First-principles data

When CH3O* → HCHO* + H* on the N-terminated ε-TaN(10-11) surface is calculated with optB88-vdW//rev-vdW-DF2 (remark: not checked against measurements), the reaction energy for separately adsorbed reactants and products is -0.62 eV.

We ran RPBE//rev-vdW-DF2 on SiH2I2* → SiH2I* + I* on Si-terminated IrSi(011) (b < a < c) with 8.9 Cl nm⁻² preadsorbed (1.57 nm² cell) (remark: DFT didn't follow the whole path) and found that its reverse activation barrier from the separately adsorbed products is 1.59 eV.

When the 4H polytype of SiC (P6₃mc) with titanium substituted for 2.78% of its carbon atoms (1.3×10²¹ dopants per cm³) (periodic array of neutral dopants, site beside 4 Si (quasi-cubic), at the undoped r2SCAN lattice, site symmetry m, no spin-orbit coupling) is calculated with HSE06 on r2SCAN geometries (remark: not checked against measurements), the computed mean energy of the second-lowest Ti d level in the gap (above the valence band edge) is 1.97 eV, the computed bottom of the second-lowest Ti d level in the gap (above the valence band edge) is 1.78 eV, the computed top of the second-lowest Ti d level in the gap (above the valence band edge) is 2.04 eV, the filling of the second-lowest Ti d level in the gap is 100 % and the share on Ti of the second-lowest Ti d level in the gap is 48 %.

When an O atom (bonded to 1 In and 2 Zn; 2.98 Å from the defect) at interstitial H (charge -1; as H on metal; nearest metals Zn at 1.8 Å, In at 1.9 Å, In at 2.3 Å, Zn at 2.8 Å and Zn at 3.2 Å) in non-crystalline In-Zn oxide of metal composition In:Zn = 1:2 is calculated with LAK on r2SCAN geometries (remark: such values missed their lab check; a learned potential made the glass; usually not the lowest form at this charge; includes a lasting rearrangement of the glass), the NQCC C_Q for ¹⁷O is 3.78 MHz.